{"compound": "the reaction (Cp)* → CHCHCHCHCH* on Ru(10-11)", "method": "harmonic transition-state theory on rev-vdW-DF2", "remark": "this method missed its lab check on barriers", "log10 of the rate constant of the forward reaction in s⁻¹ at 200 °C": 7.4, "log10 of the rate constant of the forward reaction in s⁻¹ at 300 °C": 8.4, "log10 of the rate constant of the forward reaction in s⁻¹ at 400 °C": 9.1, "log₁₀ of the backward rate constant kb (s⁻¹) at 300 °C": 7.0}